First-principles data

## InGaSe2, sheet, -1.5% biaxial strain in its plane
rev-vdW-DF2 results
remark: doubtful
ionization potential (IP): 6.21 eV

## In4Se3S, atomically thin sheet, under an in-plane biaxial strain of +0.8%
PW91 results
remark: doubtful
ionization potential (IP): 6.00 eV

## BiSb3S6, atomically thin sheet
HSE06@PBE results
remark: doubtful
ionization potential (IP): 6.37 eV

## PbFI, sheet, +0.75% biaxial strain in its plane
hybrid DFT (HSE06) results
ionization potential (IP): 7.25 eV

## Hf3S4Se2, atomically thin sheet, in-plane uniaxial ε = +0.5%, ⊥ shortest lattice translation
DFT (PBE) results
ionization potential (IP): 5.95 eV

## GaTe (gallium telluride), atomically thin sheet, uniaxially strained in-plane by +6%, normal to a shortest lattice vector, remaining dimensions unchanged
DFT (PBE) results
ionization potential (IP): 5.24 eV

## AlN (aluminum nitride), atomically thin sheet, uniaxially strained by +1.6% along a shortest lattice vector
PBE0@PBE results
ionization potential (IP): 6.61 eV

## VZrPTe2, sheet
DFT (LDA) results
remark: doubtful
ionization potential (IP): 5.02 eV

## CdZnBr4 (cadmium zinc bromide), atomically thin sheet
DFT (PBE) results
ionization potential (IP): 7.15 eV

## GeTe, atomically thin sheet, under an in-plane biaxial strain of +1%
HSE03 results
ionization potential (IP): 4.26 eV

## Cd2ZnCl6, sheet, +3.6% biaxial strain in its plane
PBE+D3 results
ionization potential (IP): 8.03 eV

## MgAl2H8 (magnesium aluminum hydride), atomically thin sheet, under an in-plane biaxial strain of +1.5%
DFT (PBEsol) results
ionization potential (IP): 7.70 eV